Calculated properties

[HSE06-D3(BJ)//r2SCAN+rVV10] α-cristobalite SiO2(101) with 4.9 single silanols per nm², reaction O-AlMeCl* + OH → O-AlCl(OH)* + Me (ligand's substitution by a radical; following O-H* + AlMe2Cl → O-AlMeCl* + CH4; the grafted Al is bonded to one O and one OH of the surface), 1.63 nm² cell (remark: not checked against measurements; a barrierless path may exist; the saddle may be that of another motion): transition state energy with respect to the isolated reactants = -1.22 eV, reverse barrier from the adsorbed products = 0.73 eV